Calculated properties

amorphous InGaZnO4 (a-InGaZnO4), O atom (bonded to 1 In, 1 Ga and 1 Zn; 3.03 Å from the defect) at an O vacancy (charge 0; the missing O was bonded to 2 In, 1 Ga and 1 Zn; nearest metals In at 2.1 Å, Zn at 2.2 Å, In at 2.3 Å, Ga at 2.4 Å and Zn at 3.3 Å) / LAK on r2SCAN geometries (remark: such values missed their lab check; a learned potential made the glass) / quadrupole coupling C_Q of ¹⁷O: 4.08 MHz
amorphous mixed oxide of indium, gallium and zinc in the atomic proportions 2:1:1, O atom (bonded to 1 In and 2 Ga; 3.43 Å from the defect) at an O vacancy (charge +2; the missing O was bonded to 2 In and 1 Ga; nearest metals In at 2.2 Å, Ga at 2.9 Å, Zn at 3.2 Å, In at 3.4 Å and Ga at 3.8 Å) / r²SCAN (remark: such values missed their lab check; a learned potential made the glass) / quadrupole coupling C_Q of ¹⁷O: 5.32 MHz / field-gradient asymmetry η: 0.69
amorphous Ga-Zn-O with Ga:Zn = 2:1, O atom (neighbours Ga at 1.79 Å (which has 4 O), Ga at 1.98 Å (5 O), Ga at 1.98 Å (5 O); 2.69 Å from the defect) at interstitial H (charge -1; as H on metal; nearest metals Ga at 1.7 Å, Ga at 1.8 Å, Ga at 3.2 Å, Ga at 3.3 Å and Ga at 3.6 Å) / HSE06 on r2SCAN geometries (remark: such values missed their lab check; a learned potential made the glass; usually not the lowest form at this charge; includes a lasting rearrangement of the glass) / quadrupole coupling C_Q of ¹⁷O: 5.23 MHz / field-gradient asymmetry η: 0.74
amorphous mixed oxide of indium, gallium and zinc in the atomic proportions 3:1:1, O atom (bonded to 2 In, 1 Ga and 1 Zn; 3.84 Å from the defect) at an O vacancy holding one H (charge +1; as H on metal; the missing O was bonded to 2 In and 1 Zn; nearest metals In at 1.9 Å, In at 2.2 Å, Zn at 3.0 Å, Ga at 3.2 Å and In at 3.7 Å) / r²SCAN (remark: such values missed their lab check; a learned potential made the glass; includes a lasting rearrangement of the glass) / quadrupole coupling C_Q of ¹⁷O: -3.75 MHz / field-gradient asymmetry η: 0.57
amorphous mixed oxide of indium, gallium and zinc in the atomic proportions 5:1:3, O atom (bonded to 4 In; 3.72 Å from the defect) at an O vacancy (charge 0; the missing O was bonded to 2 In, 1 Ga and 1 Zn; nearest metals In at 1.6 Å, In at 2.0 Å, Zn at 2.5 Å, Ga at 2.8 Å and Zn at 3.6 Å) / LAK on r2SCAN geometries (remark: such values missed their lab check; a learned potential made the glass; the sign means little, as η is near 1) / quadrupole coupling C_Q of ¹⁷O: -2.18 MHz
amorphous Ga-Zn oxide (Ga:Zn = 1:1), O atom (bonded to 1 Ga and 2 Zn at 1.84 to 2.00 Å), defect-free, quenched sample 1 / LAK on r2SCAN geometries (remark: such values missed their lab check; a learned potential made the glass) / quadrupole coupling C_Q of ¹⁷O: 4.96 MHz
amorphous In-Zn-O with In:Zn = 1:3, O atom (bonded to 1 In and 3 Zn; 3.19 Å from the defect) at an O vacancy holding one H (charge +1; as H on metal; the missing O was bonded to 2 In and 2 Zn; nearest metals In at 2.1 Å, Zn at 2.2 Å, In at 2.5 Å, Zn at 2.7 Å and Zn at 2.7 Å) / HSE06 on r2SCAN geometries (remark: such values missed their lab check; a learned potential made the glass) / quadrupole coupling C_Q of ¹⁷O: -1.25 MHz
amorphous mixed oxide of indium, gallium and zinc in the atomic proportions 2:1:3, O atom (bonded to 1 In, 1 Ga and 2 Zn; 3.49 Å from the defect) at an O vacancy holding two H (charge 0; as two H on metals; the missing O was bonded to 1 In, 1 Ga and 2 Zn; nearest metals Ga at 1.9 Å, Zn at 2.1 Å, Zn at 2.1 Å, In at 2.4 Å and Zn at 3.3 Å) / r²SCAN (remark: such values missed their lab check; a learned potential made the glass) / quadrupole coupling C_Q of ¹⁷O: 4.29 MHz / field-gradient asymmetry η: 0.28
amorphous In-Ga-Zn oxide (In:Ga:Zn = 1:3:6), O atom (bonded to 2 In and 2 Zn; 3.69 Å from the defect) at interstitial H (charge -1; as H on metal; nearest metals Zn at 1.6 Å, Zn at 1.6 Å, In at 2.7 Å, Zn at 3.1 Å and Zn at 3.2 Å) / LAK on r2SCAN geometries (remark: such values missed their lab check; a learned potential made the glass; usually not the lowest form at this charge; includes a lasting rearrangement of the glass) / quadrupole coupling C_Q of ¹⁷O: -3.01 MHz
amorphous In-Zn-O with In:Zn = 1:1, O atom (of a hydroxyl; neighbours Zn at 2.17 Å (which has 5 O), In at 2.28 Å (6 O), In at 2.30 Å (6 O); H at 0.972 Å; 0.97 Å from the defect) at interstitial H (charge -1; as a hydroxyl; nearest metals In at 2.3 Å, In at 2.7 Å, Zn at 2.8 Å, In at 2.8 Å and Zn at 3.0 Å) / r²SCAN (remark: such values missed their lab check; a learned potential made the glass; it may ionize in a larger cell; metals trap two of the electrons, and in HSE06 such forms are almost never as stable as charge +1; includes a lasting rearrangement of the glass) / quadrupole coupling C_Q of ¹⁷O: -6.53 MHz / field-gradient asymmetry η: 0.47
amorphous Ga2O3, O atom (bonded to 3 Ga; 3.94 Å from the defect) at an O vacancy (charge 0; the missing O was bonded to 3 Ga; nearest metals Ga at 1.5 Å, Ga at 1.7 Å, Ga at 2.0 Å, Ga at 2.8 Å and Ga at 3.1 Å) / r²SCAN (remark: such values missed their lab check; a learned potential made the glass) / quadrupole coupling C_Q of ¹⁷O: 6.04 MHz / field-gradient asymmetry η: 0.17
amorphous In-Ga-Zn oxide (In:Ga:Zn = 1:1:4), O atom (bonded to 4 Zn; 2.63 Å from the defect) at an O vacancy holding two H (charge 0; as two H on metals; the missing O was bonded to 1 In and 3 Zn; nearest metals Zn at 1.9 Å, Zn at 2.1 Å, Zn at 2.3 Å, In at 2.6 Å and Zn at 3.1 Å) / r²SCAN (remark: such values missed their lab check; a learned potential made the glass; the sign means little, as η is near 1) / quadrupole coupling C_Q of ¹⁷O: -2.39 MHz / field-gradient asymmetry η: 0.90
amorphous mixed oxide of indium, gallium and zinc in the atomic proportions 2:2:1, O atom (bonded to 3 In; 3.28 Å from the defect) at interstitial H (charge +1; as a hydroxyl; nearest metals In at 2.3 Å, In at 2.6 Å, In at 2.7 Å, In at 2.7 Å and Ga at 3.0 Å) / LAK on r2SCAN geometries (remark: such values missed their lab check; a learned potential made the glass; includes a lasting rearrangement of the glass) / quadrupole coupling C_Q of ¹⁷O: -3.37 MHz
amorphous In-Ga-O with In:Ga = 1:5, O atom (bonded to 3 Ga; 2.89 Å from the defect) at an O vacancy holding one H (charge -1; as H on metal; the missing O was bonded to 1 In and 2 Ga; nearest metals Ga at 1.9 Å, In at 2.0 Å, Ga at 2.4 Å, Ga at 3.4 Å and Ga at 3.6 Å) / r²SCAN (remark: such values missed their lab check; a learned potential made the glass; metals trap two of the electrons, and in HSE06 such forms are almost never as stable as charge +1) / quadrupole coupling C_Q of ¹⁷O: 5.27 MHz / field-gradient asymmetry η: 0.47
amorphous In-Ga-O with In:Ga = 3:1, O atom (neighbours Ga at 1.88 Å (which has 4 O), Ga at 1.91 Å (4 O), In at 2.19 Å (5 O), In at 2.55 Å (6 O); 2.25 Å from the defect) at an O vacancy (charge +2; the missing O was bonded to 4 In and 1 Ga; nearest metals Ga at 2.2 Å, In at 2.2 Å, In at 2.4 Å, In at 2.5 Å and In at 2.6 Å) / HSE06 on r2SCAN geometries (remark: such values missed their lab check; a learned potential made the glass; includes a lasting rearrangement of the glass) / quadrupole coupling C_Q of ¹⁷O: -2.48 MHz / field-gradient asymmetry η: 0.77
amorphous In-Ga-O with In:Ga = 1:1, O atom (of a hydroxyl; neighbours Ga at 1.89 Å (which has 3 O), In at 2.16 Å (7 O); H at 0.980 Å; 0.98 Å from the defect) at an O vacancy holding two H (charge +2; as one H on metal and a hydroxyl; the missing O was bonded to 1 In and 2 Ga; nearest metals Ga at 1.6 Å, In at 2.1 Å, Ga at 2.7 Å, Ga at 3.0 Å and In at 3.2 Å) / r²SCAN (remark: such values missed their lab check; a learned potential made the glass; the sign means little, as η is near 1) / quadrupole coupling C_Q of ¹⁷O: 5.45 MHz / field-gradient asymmetry η: 0.91
amorphous In-Zn-O with In:Zn = 5:1, O atom (of a hydroxyl; neighbours In at 2.25 Å (which has 6 O), In at 2.25 Å (6 O), In at 2.45 Å (5 O); H at 0.987 Å; 0.99 Å from the defect) at an O vacancy holding two H (charge +2; as one H on metal and a hydroxyl; the missing O was bonded to 3 In; nearest metals In at 2.1 Å, In at 2.1 Å, In at 2.3 Å, In at 3.4 Å and In at 3.6 Å) / LAK on r2SCAN geometries (remark: such values missed their lab check; a learned potential made the glass; includes a lasting rearrangement of the glass) / quadrupole coupling C_Q of ¹⁷O: -5.83 MHz / field-gradient asymmetry η: 0.68
amorphous In-Ga-O with In:Ga = 2:1, O atom (bonded to 3 In; 3.03 Å from the defect) at an O vacancy (charge +2; the missing O was bonded to 1 In and 2 Ga; nearest metals Ga at 2.1 Å, In at 2.4 Å, Ga at 2.6 Å, In at 3.3 Å and In at 3.3 Å) / HSE06 on r2SCAN geometries (remark: such values missed their lab check; a learned potential made the glass) / quadrupole coupling C_Q of ¹⁷O: 2.57 MHz
amorphous mixed oxide of indium, gallium and zinc in the atomic proportions 1:1:2, O atom (bonded to 1 In, 1 Ga and 2 Zn; to 1 In, 1 Ga and 1 Zn without the defect; 3.31 Å from the defect) at an O vacancy (charge +2; the missing O was bonded to 2 Ga and 1 Zn; nearest metals Ga at 2.1 Å, Zn at 2.4 Å, Zn at 3.1 Å, Ga at 3.2 Å and Zn at 3.5 Å) / LAK on r2SCAN geometries (remark: such values missed their lab check; a learned potential made the glass) / quadrupole coupling C_Q of ¹⁷O: 3.82 MHz
amorphous mixed oxide of indium, gallium and zinc in the atomic proportions 5:1:6, O atom (bonded to 1 Ga and 2 Zn at 1.82 to 1.95 Å), no defects, quench #3 / r²SCAN (remark: such values missed their lab check; a learned potential made the glass) / quadrupole coupling C_Q of ¹⁷O: 3.48 MHz / field-gradient asymmetry η: 0.67
amorphous In-Zn oxide (In:Zn = 2:1), O atom (bonded to 1 In and 2 Zn; to 2 In and 2 Zn without the defect; 3.34 Å from the defect) at an O vacancy (charge +2; the missing O was bonded to 3 In; nearest metals In at 2.2 Å, In at 2.4 Å, In at 2.6 Å, In at 3.2 Å and Zn at 3.3 Å) / LAK on r2SCAN geometries (remark: such values missed their lab check; a learned potential made the glass) / quadrupole coupling C_Q of ¹⁷O: 4.04 MHz
amorphous In-Ga-Zn oxide (In:Ga:Zn = 2:3:1), O atom (bonded to 1 In and 2 Ga at 1.84 to 2.16 Å), defect-free, quenched sample 2 / HSE06 on r2SCAN geometries (remark: such values missed their lab check; a learned potential made the glass) / quadrupole coupling C_Q of ¹⁷O: 6.53 MHz
amorphous mixed oxide of indium, gallium and zinc in the atomic proportions 10:1:1, O atom (bonded to 2 In and 1 Ga; 2.78 Å from the defect) at an O vacancy holding two H (charge +2; as one H on metal and a hydroxyl; the missing O was bonded to 3 In; nearest metals In at 1.8 Å, In at 2.3 Å, In at 2.3 Å, In at 3.2 Å and In at 3.6 Å) / LAK on r2SCAN geometries (remark: such values missed their lab check; a learned potential made the glass) / quadrupole coupling C_Q of ¹⁷O: 5.35 MHz
amorphous In-Ga-Zn oxide (In:Ga:Zn = 1:3:2), O atom (bonded to 1 In and 2 Ga; 3.17 Å from the defect) at interstitial H (charge +1; as a hydroxyl; nearest metals Zn at 2.5 Å, In at 2.7 Å, Zn at 2.8 Å, Ga at 3.0 Å and Zn at 3.0 Å) / HSE06 on r2SCAN geometries (remark: such values missed their lab check; a learned potential made the glass) / quadrupole coupling C_Q of ¹⁷O: 5.31 MHz
amorphous In-Ga-Zn oxide (In:Ga:Zn = 3:1:2), O atom (bonded to 3 In at 2.05 to 2.13 Å), defect-free, quenched sample 7 / LAK on r2SCAN geometries (remark: such values missed their lab check; a learned potential made the glass) / quadrupole coupling C_Q of ¹⁷O: 3.35 MHz
amorphous mixed oxide of indium, gallium and zinc in the atomic proportions 1:2:1, O atom (bonded to 1 In and 2 Ga at 1.85 to 2.10 Å), no defects, quench #4 / r2SCAN with semicore states (remark: such values missed their lab check; a learned potential made the glass) / quadrupole coupling C_Q of ¹⁷O: 5.42 MHz
amorphous mixed oxide of indium, gallium and zinc in the atomic proportions 2:1:2, O atom (bonded to 3 Zn; 3.46 Å from the defect) at an O vacancy holding one H (charge +1; as H on metal; the missing O was bonded to 2 In and 2 Zn; nearest metals In at 2.1 Å, In at 2.3 Å, Zn at 2.5 Å, Zn at 3.1 Å and In at 3.7 Å) / HSE06 on r2SCAN geometries (remark: such values missed their lab check; a learned potential made the glass) / quadrupole coupling C_Q of ¹⁷O: 4.45 MHz